First-principles data

When an In atom (bonded to 5 O; 2.63 Å from the defect) at interstitial H (charge +1; as a hydroxyl; nearest metals In at 2.6 Å, In at 2.7 Å, Zn at 3.0 Å, Zn at 3.6 Å and Zn at 3.8 Å) in underdense amorphous InGaZnO4 of density 4.75 g/cm³ is calculated with HSE06 on r2SCAN geometries (remark: such values missed their lab check, which had only other elements; a learned potential made the glass), the ¹¹⁵In NMR quadrupolar coupling parameter C_Q is 339 MHz.
We ran LAK on r2SCAN geometries on an In atom (bonded to 6 O; 3.73 Å from the defect) at an O vacancy holding two H (charge 0; as two H on metals; the missing O was bonded to 4 In; nearest metals In at 2.0 Å, In at 2.2 Å, In at 2.3 Å, In at 2.6 Å and In at 3.7 Å) in amorphous In2O3 (remark: such values missed their lab check, which had only other elements; a learned potential made the glass) and found that its ¹¹⁵In NMR quadrupolar coupling parameter C_Q is -109 MHz.
When an In atom (with a share of the trapped electrons; neighbours O at 2.13, 2.17, 2.39 and 2.42 Å; nearest metal Zn at 2.63 Å; 2.0 Å from the defect) at an O vacancy (charge 0; the missing O was bonded to 3 In and 1 Zn; nearest metals Zn at 1.5 Å, In at 2.0 Å, In at 2.4 Å, In at 2.7 Å and In at 3.4 Å) in amorphous 3:1:2 indium-gallium-zinc oxide is calculated with HSE06 on r2SCAN geometries (remark: such values missed their lab check, which had only other elements; a learned potential made the glass; includes a lasting rearrangement of the glass), the ¹¹⁵In NMR quadrupolar coupling parameter C_Q is -365 MHz and the electric-field-gradient (EFG) asymmetry η is 0.54.
When an In atom (bonded to 5 O; 3.92 Å from the defect) at an O vacancy holding one H (charge +1; as H on metal; the missing O was bonded to 3 In and 1 Ga; nearest metals Ga at 1.7 Å, In at 2.2 Å, In at 2.5 Å, Ga at 3.3 Å and In at 3.4 Å) in amorphous In-Ga oxide (In:Ga = 3:1) is calculated with LAK on r2SCAN geometries (remark: such values missed their lab check, which had only other elements; a learned potential made the glass; the sign means little, as η is near 1), the ¹¹⁵In NMR quadrupolar coupling parameter C_Q is 150 MHz.